DFT results

When holes in MgZn3S4 (P-43m) is calculated with r2SCAN with spin–orbit coupling, the Seebeck coefficient at 900 K (doping 1e+18 per cm³) is 765 μV/K, the Seebeck coefficient at 900 K (doping 1e+19 per cm³) is 567 μV/K, the Seebeck coefficient at 900 K (doping 1e+20 per cm³) is 370 μV/K and the Seebeck coefficient at 900 K (doping 1e+21 per cm³) is 183 μV/K. When holes in LiNdGe (P-62m) is calculated with r2SCAN with spin–orbit coupling (remark: The undoped crystal's own electrons and holes change the coefficient by 10 μV/K or more up to 10²⁰ per cm³ at 300 K, up to 10²⁰ at 600 K and up to 10²¹ at 900 K, and the second set's often at heavier doping and lower temperature too. Those values, of which some even have their sign reversed, hang on the overlap, and on giving electrons and holes the same relaxation time. r2SCAN can close a real gap. In the DFT code and without spin-orbit coupling, HSE06 gives these bands no gap), the Seebeck coefficient at 900 K (doping 1e+18 per cm³) is -30 μV/K, the Seebeck coefficient at 900 K (doping 1e+19 per cm³) is -26 μV/K, the Seebeck coefficient at 900 K (doping 1e+20 per cm³) is 15 μV/K and the Seebeck coefficient at 900 K (doping 1e+21 per cm³) is 122 μV/K. We ran r2SCAN with spin–orbit coupling on electron carriers in Rb2Be2Si2O7 (Pnn2, orthorhombic) and found that its Seebeck coefficient at 900 K (doping 1e+18 per cm³) is -547 μV/K, its Seebeck coefficient at 900 K (doping 1e+19 per cm³) is -350 μV/K and its Seebeck coefficient at 900 K (doping 1e+20 per cm³) is -167 μV/K. When electron carriers in Cu2WTe4 (I-42m, tetragonal) is calculated with HSE06 with spin–orbit coupling, the Seebeck coefficient at 900 K (doping 1e+18 per cm³) is -218 μV/K, the Seebeck coefficient at 900 K (doping 1e+19 per cm³) is -563 μV/K, the Seebeck coefficient at 900 K (doping 1e+20 per cm³) is -380 μV/K and the Seebeck coefficient at 900 K (doping 1e+21 per cm³) is -202 μV/K. We ran HSE06 with spin–orbit coupling on electron carriers in Sr4Nb2O9 (P63/m, hexagonal) and found that its Seebeck coefficient at 900 K (doping 1e+18 per cm³) is -748 μV/K, its Seebeck coefficient at 900 K (doping 1e+19 per cm³) is -550 μV/K, its Seebeck coefficient at 900 K (doping 1e+20 per cm³) is -353 μV/K and its Seebeck coefficient at 900 K (doping 1e+21 per cm³) is -159 μV/K. When electron carriers in BaSrMgAsP (Cmc21, orthorhombic) is calculated with r2SCAN with spin–orbit coupling, the Seebeck coefficient at 900 K (doping 1e+18 per cm³) is -558 μV/K, the Seebeck coefficient at 900 K (doping 1e+19 per cm³) is -362 μV/K, the Seebeck coefficient at 900 K (doping 1e+20 per cm³) is -181 μV/K and the Seebeck coefficient at 900 K (doping 1e+21 per cm³) is -87 μV/K. We ran HSE06 with spin–orbit coupling on electron carriers in β-HfNI and found that its Seebeck coefficient at 900 K (doping 1e+18 per cm³) is -679 μV/K, its Seebeck coefficient at 900 K (doping 1e+19 per cm³) is -484 μV/K, its Seebeck coefficient at 900 K (doping 1e+20 per cm³) is -286 μV/K and its Seebeck coefficient at 900 K (doping 1e+21 per cm³) is -94 μV/K. We ran HSE06 with spin–orbit coupling on electron carriers in BaTeSe (Imm2, orthorhombic) and found that its Seebeck coefficient at 900 K (doping 1e+18 per cm³) is -13 μV/K, its Seebeck coefficient at 900 K (doping 1e+19 per cm³) is -13 μV/K, its Seebeck coefficient at 900 K (doping 1e+20 per cm³) is -12 μV/K and its Seebeck coefficient at 900 K (doping 1e+21 per cm³) is -2 μV/K. We ran r2SCAN with spin–orbit coupling on p-type carriers in Li4Ta3NbO12 (R3, rhombohedral) and found that its Seebeck coefficient at 900 K (doping 1e+18 per cm³) is 895 μV/K, its Seebeck coefficient at 900 K (doping 1e+19 per cm³) is 696 μV/K, its Seebeck coefficient at 900 K (doping 1e+20 per cm³) is 498 μV/K and its Seebeck coefficient at 900 K (doping 1e+21 per cm³) is 302 μV/K. When p-type carriers in CaNb2O6 (C2/m, monoclinic) is calculated with HSE06 with spin–orbit coupling, the Seebeck coefficient at 900 K (doping 1e+18 per cm³) is 846 μV/K, the Seebeck coefficient at 900 K (doping 1e+19 per cm³) is 648 μV/K, the Seebeck coefficient at 900 K (doping 1e+20 per cm³) is 450 μV/K and the Seebeck coefficient at 900 K (doping 1e+21 per cm³) is 260 μV/K. We ran HSE06 with spin–orbit coupling on p-type carriers in Sn(BF4)2 (C2/m, monoclinic) and found that its Seebeck coefficient at 900 K (doping 1e+18 per cm³) is 788 μV/K, its Seebeck coefficient at 900 K (doping 1e+19 per cm³) is 589 μV/K, its Seebeck coefficient at 900 K (doping 1e+20 per cm³) is 391 μV/K and its Seebeck coefficient at 900 K (doping 1e+21 per cm³) is 194 μV/K. When electron carriers in Na2AgAs (Cmcm, orthorhombic) is calculated with HSE06 with spin–orbit coupling, the Seebeck coefficient at 900 K (doping 1e+18 per cm³) is -598 μV/K, the Seebeck coefficient at 900 K (doping 1e+19 per cm³) is -403 μV/K, the Seebeck coefficient at 900 K (doping 1e+20 per cm³) is -218 μV/K and the Seebeck coefficient at 900 K (doping 1e+21 per cm³) is -86 μV/K. We ran HSE06 with spin–orbit coupling on electron carriers in Zr2Ni2AlSb (I-42d, tetragonal) and found that its Seebeck coefficient at 900 K (doping 1e+18 per cm³) is -328 μV/K, its Seebeck coefficient at 900 K (doping 1e+19 per cm³) is -416 μV/K, its Seebeck coefficient at 900 K (doping 1e+20 per cm³) is -282 μV/K and its Seebeck coefficient at 900 K (doping 1e+21 per cm³) is -112 μV/K. We ran HSE06 with spin–orbit coupling on electrons in KInP2S7 (C2) and found that its Seebeck coefficient at 900 K (doping 1e+18 per cm³) is -724 μV/K, its Seebeck coefficient at 900 K (doping 1e+19 per cm³) is -525 μV/K, its Seebeck coefficient at 900 K (doping 1e+20 per cm³) is -326 μV/K and its Seebeck coefficient at 900 K (doping 1e+21 per cm³) is -125 μV/K. We ran r2SCAN with spin–orbit coupling on electrons in Zr2Al4C5 (R-3m) (remark: The undoped crystal's own electrons and holes change the coefficient by 10 μV/K or more up to 10²¹ per cm³ at 300 K, up to 10²¹ at 600 K and up to 10²¹ at 900 K, and the second set's often at heavier doping and lower temperature too. Those values hang on the overlap, and on giving electrons and holes the same relaxation time. r2SCAN can close a real gap. HSE06 gives these bands no gap) and found that its Seebeck coefficient at 900 K (doping 1e+18 per cm³) is -7 μV/K, its Seebeck coefficient at 900 K (doping 1e+19 per cm³) is -7 μV/K, its Seebeck coefficient at 900 K (doping 1e+20 per cm³) is -7 μV/K and its Seebeck coefficient at 900 K (doping 1e+21 per cm³) is -11 μV/K. We ran HSE06 with spin–orbit coupling on p-type carriers in Cu2BeSnS4 (I-42m, tetragonal) and found that its Seebeck coefficient at 900 K (doping 1e+18 per cm³) is 696 μV/K, its Seebeck coefficient at 900 K (doping 1e+19 per cm³) is 510 μV/K, its Seebeck coefficient at 900 K (doping 1e+20 per cm³) is 317 μV/K and its Seebeck coefficient at 900 K (doping 1e+21 per cm³) is 156 μV/K. We ran r2SCAN with spin–orbit coupling on electron carriers in NaSi3BO8 (P-1, triclinic) and found that its Seebeck coefficient at 900 K (doping 1e+18 per cm³) is -550 μV/K, its Seebeck coefficient at 900 K (doping 1e+19 per cm³) is -353 μV/K and its Seebeck coefficient at 900 K (doping 1e+20 per cm³) is -168 μV/K. We ran r2SCAN with spin–orbit coupling on holes in AgPt2S4 (P2/m) (remark: The undoped crystal's own electrons and holes change the coefficient by 10 μV/K or more up to 10¹⁸ per cm³ at 600 K and up to 10¹⁹ at 900 K, and the second set's often at heavier doping and lower temperature too. Those values, of which some even have their sign reversed, hang on the gap, and on giving electrons and holes the same relaxation time. r2SCAN usually makes a gap too narrow. HSE06 gives these bands a gap of 1.12 eV) and found that its Seebeck coefficient at 900 K (doping 1e+18 per cm³) is -154 μV/K, its Seebeck coefficient at 900 K (doping 1e+19 per cm³) is 111 μV/K, its Seebeck coefficient at 900 K (doping 1e+20 per cm³) is 246 μV/K and its Seebeck coefficient at 900 K (doping 1e+21 per cm³) is 100 μV/K. We ran r2SCAN with spin–orbit coupling on electron carriers in MgSO4 (Cmcm, orthorhombic) and found that its Seebeck coefficient at 900 K (doping 1e+18 per cm³) is -547 μV/K, its Seebeck coefficient at 900 K (doping 1e+19 per cm³) is -350 μV/K and its Seebeck coefficient at 900 K (doping 1e+20 per cm³) is -166 μV/K. When electrons in cubic BaTiO3 (Pm-3m) is calculated with HSE06 with spin–orbit coupling, the Seebeck coefficient at 900 K (doping 1e+18 per cm³) is -755 μV/K, the Seebeck coefficient at 900 K (doping 1e+19 per cm³) is -557 μV/K, the Seebeck coefficient at 900 K (doping 1e+20 per cm³) is -360 μV/K and the Seebeck coefficient at 900 K (doping 1e+21 per cm³) is -171 μV/K. We ran r2SCAN with spin–orbit coupling on p-type carriers in Sr2ZnSi2O7 (P-421m, tetragonal) and found that its Seebeck coefficient at 900 K (doping 1e+18 per cm³) is 744 μV/K, its Seebeck coefficient at 900 K (doping 1e+19 per cm³) is 545 μV/K, its Seebeck coefficient at 900 K (doping 1e+20 per cm³) is 348 μV/K and its Seebeck coefficient at 900 K (doping 1e+21 per cm³) is 160 μV/K. We ran r2SCAN with spin–orbit coupling on electron carriers in Cu2SnS3 (Cmc21, orthorhombic) (remark: The undoped crystal's own electrons and holes change the coefficient by 10 μV/K or more up to 10¹⁸ per cm³ at 300 K, up to 10¹⁹ at 600 K and up to 10²⁰ at 900 K, and the second set's often at heavier doping and lower temperature too. Those values hang on the gap, and on giving electrons and holes the same relaxation time. r2SCAN usually makes a gap too narrow. HSE06 gives these bands a gap of 0.70 eV) and found that its Seebeck coefficient at 900 K (doping 1e+18 per cm³) is -65 μV/K, its Seebeck coefficient at 900 K (doping 1e+19 per cm³) is -79 μV/K and its Seebeck coefficient at 900 K (doping 1e+20 per cm³) is -124 μV/K. When holes in Cu2ZrS3 (C2/m) is calculated with r2SCAN with spin–orbit coupling (remark: The undoped crystal's own electrons and holes change the coefficient by 10 μV/K or more up to 10¹⁸ per cm³ at 600 K and up to 10¹⁹ at 900 K, and the second set's often at heavier doping and lower temperature too. Those values, of which some even have their sign reversed, hang on the gap, and on giving electrons and holes the same relaxation time. r2SCAN usually makes a gap too narrow. HSE06 gives these bands a gap of 1.39 eV), the Seebeck coefficient at 900 K (doping 1e+18 per cm³) is -143 μV/K, the Seebeck coefficient at 900 K (doping 1e+19 per cm³) is 256 μV/K, the Seebeck coefficient at 900 K (doping 1e+20 per cm³) is 382 μV/K and the Seebeck coefficient at 900 K (doping 1e+21 per cm³) is 198 μV/K. When electron carriers in CdSnSbAs (Cc, monoclinic) is calculated with r2SCAN with spin–orbit coupling (remark: The undoped crystal's own electrons and holes change the coefficient by 10 μV/K or more up to 10¹⁸ per cm³ at 300 K, up to 10¹⁸ at 600 K and up to 10¹⁹ at 900 K, and the second set's often at heavier doping and lower temperature too. Those values hang on the gap, and on giving electrons and holes the same relaxation time. r2SCAN usually makes a gap too narrow. HSE06 gives these bands a gap of 0.09 eV), the Seebeck coefficient at 900 K (doping 1e+18 per cm³) is -67 μV/K, the Seebeck coefficient at 900 K (doping 1e+19 per cm³) is -110 μV/K and the Seebeck coefficient at 900 K (doping 1e+20 per cm³) is -146 μV/K.